First-principles data

The reaction Si-H* + SiMe3(NHSiMe3) → Si-NHSiMe3* + SiHMe3 (ligand's swap with surface hydrogen) on Si(100)-(2×1), with one H on each dimer atom (1.18 nm² cell) was studied in r2SCAN+rVV10, where its length of the new Si-N bond in the product equals 1.73 Å.